First-principles data

We ran revPBE on cubic HgLi₃ (space group Fm3̄m, no. 225) and found that its lowest optical phonon frequency at Γ (imaginary shown as negative) is 174.5 cm⁻¹.
When cubic Al₂NiO₄ (space group Fd3̄m, no. 227) is calculated with rigid-ion Morse (force field), the lowest optical phonon frequency at Γ (imaginary shown as negative) is 198.5 cm⁻¹.
When monoclinic As₄BaCaMg₄ (space group P2/m, no. 10) (-2.4% biaxial strain in the (001) plane) is calculated with PBEsol, the lowest optical phonon frequency at Γ (imaginary shown as negative) is 90.20 cm⁻¹.
When rutile-type O₂Ru (at 9 GPa) is calculated with PBEsol, the lowest optical phonon frequency at Γ (imaginary shown as negative) is 159.3 cm⁻¹.
When monoclinic Be₂Na₂O₃ (space group P2₁/c, no. 14) is calculated with PBEsol, the lowest optical phonon frequency at Γ (imaginary shown as negative) is 99.80 cm⁻¹.
We ran PBE on YSc2InN4 (space group P4mm) (-2.25% biaxial strain in the (001) plane) and found that its lowest optical phonon frequency at Γ (imaginary shown as negative) is 104.9 cm⁻¹.
We ran PET-MAD-S 1.6 (machine-learned potential) on cubic SeTe₃Zn₄ (space group P4̄3m, no. 215) and found that its lowest optical phonon frequency at Γ (imaginary shown as negative) is 61.03 cm⁻¹.
We ran PBEsol on tetragonal InP₄Sc₂Y (space group I4/mmm, no. 139) and found that its lowest optical phonon frequency at Γ (imaginary shown as negative) is 16.62 cm⁻¹.